formula; space group; system; functional; remark; result
Si(111), with one H on each top Si atom; -; etch step (*Si)GeH(OH)2 + HCl(g) → *SiH + GeHCl(OH)2(g) (HCl breaking the last Ge-Si back bond), 1.15 nm² cell; r2SCAN+rVV10; -; interatomic distance between the newly bonded Si and H atoms in the product 1.50 angstrom
Pt_1 on W(110); -; unreacted with the surface; PBEsol; "the same calculation in r2SCAN+rVV10 missed its lab check; the program warned about an electronic state"; E_b = E_slab + E_atom − E_slab+atom 7.09 eV
amorphous In-Ga-Zn-O (In:Ga:Zn = 1:3:2); -; "O atom (neighbours Ga at 1.85 Å (which has 3 O), Zn at 2.01 Å (4 O), In at 2.05 Å (4 O); 2.82 Å from the defect) at an O vacancy holding one H (charge 0; as H on metal; the missing O was bonded to 2 Ga and 1 Zn; nearest metals Ga at 1.7 Å, Zn at 2.0 Å, Ga at 2.8 Å, Ga at 3.3 Å and Ga at 3.3 Å)"; r²SCAN; "a learned potential made the glass; it may ionize in a larger cell; this form is never the stable one in HSE06"; "s-orbital spin population in the atom's PAW sphere 0.008 electrons; p-orbital spin population in the atom's PAW sphere 0.105 electrons"
tantalum disilicide; P6_222; interstitial P atom; r2SCAN + defect scattering theory; not checked against measurements; "Δρ_0,avg/c in the dilute limit 60.2 μΩ cm per at.%; Δρ_0,a/c in the dilute limit 73.0 μΩ cm per at.%; Δρ_0,c per at.% in the dilute limit 34.7 μΩ cm per at.%"
otherwise H-covered 4H-SiC(000-1); -; reaction SiCl3CH3(g) → SiCl2CH3* + Cl* (dissociative adsorption) at two neighbouring top atoms (bare C and bare C), 0.98 nm² cell; transition-state theory on RPBE//r2SCAN+rVV10; "r2SCAN+rVV10 missed its lab check on barriers; a spin crossing wasn't calculated"; "log rate (base 10, s⁻¹ per free site) with the gas at 1 Torr as the initial state, at 1100 °C -4.6; log rate (base 10, s⁻¹ per free site) with the gas at 1 Torr as the initial state, at 1350 °C -3.6; log rate (base 10, s⁻¹ per free site) with the gas at 1 Torr as the initial state, at 1600 °C -2.8"
reaction Al(CH3)2Cl(g) + SiHCl3(g) → Al(SiCl3)(CH3)Cl(g) + CH4(g); -; -; ωB97X-D3(BJ); -; "entropy change from separated reactants to the transition state on the singlet potential energy surface at 298 K and 1 bar -163.0 J/(mol K); zero-point energy correction to the activation enthalpy from separated reactants (singlet pathway) -0.7 kJ mol⁻¹"
initially bare monoclinic ZrO2 (-111) surface after exchanging 1.5 O nm⁻² for 2 Cl apiece; -; A = 1.33 nm² per surface cell; RPBE//r2SCAN+rVV10; -; vacuum level shift relative to the unmodified surface, referenced to the electrostatic potential deep in the slab 0.70 eV
amorphous In-Ga-Zn oxide (In:Ga:Zn = 2:1:1); -; O atom (neighbours Ga at 1.96 Å (which has 4 O), In at 2.12 Å (5 O), Zn at 2.13 Å (4 O), In at 2.16 Å (5 O)), defect-free, quenched sample 2, 1 eV broadening, energy scale calibrated to ZnO's measured peak; r2SCAN with a full core hole; "not checked against measurements; a learned potential made the glass"; "oxygen K-edge photoabsorption cross section at peak 1 of 3 0.83 Mb; X-ray absorption cross-section σ at the 2nd of 3 O K-edge peaks 1.06 Mb; O K-edge XANES peak cross-section (peak 3 of 3) 0.41 Mb"
wurtzite beryllium oxide; -; H on the O site, q = -1, H displaced from the lattice site on relaxation, similar to a vacancy–interstitial complex; PBEsol; -; "H–Be distance for the 2 nearest Be atoms among the neighbors of H and of its initial site 1.38 angstrom; longitudinal force constant between H and each of the 2 nearest Be atoms neighboring it or its starting site 7.3 eV/Å²; 3rd shortest H–Be distance, counting neighbors of H and of its unrelaxed position 1.59 angstrom; k_stretch(H–Be) for the 3rd closest Be to H among those adjacent to it or to its initial site 0.2 eV/Å²; H–O distance for the 2 nearest O atoms among the neighbors of H and of its initial site 2.01 angstrom; longitudinal force constant between H and each of the 2 nearest O atoms neighboring it or its starting site 4.2 eV/Å²"
amorphous SiO2 of low density; -; one NH3 molecule, at one cell's bottleneck, in a ring of 9 Si and 9 O atoms, centred 2.58 Å from the nearest atom of the undisturbed glass, closest contact H to O 2.24 Å; r2SCAN on r2SCAN+rVV10 geometries; "not checked against measurements; the glass is a bond-switching model"; "permeation barrier (highest point on the lowest-barrier path through the glass, relative to the free gas) 0.01 eV; overall diffusion barrier along the optimal minimum-energy path (MEP) through the glass, referenced to the lowest-energy site 0.66 eV"
the gas-phase dissociative ionization e⁻ + ZrBr → Zr + Br⁺ + 2 e⁻; -; -; ωB97M-V//ωB97X-D3(BJ); "not checked against measurements; includes a large, rough spin-orbit shift; a ground state's spin is unsure; an atom's spin-orbit lowering may be too small"; thermodynamic threshold (T = 0 K) 15.61 eV
boron arsenide; F-43m; pure shear stress on the (111) plane in the [-1-12] direction; RPBE; -; "τ_true at shear strain γ = 1.4% 1.58 GPa; τ_true at shear strain γ = 3.5% 4.03 GPa; τ_true at shear strain γ = 7% 8.28 GPa; τ_true at shear strain γ = 10.5% 12.7 GPa; τ_true at shear strain γ = 14% 17.0 GPa; τ_true at shear strain γ = 17.5% 21.1 GPa"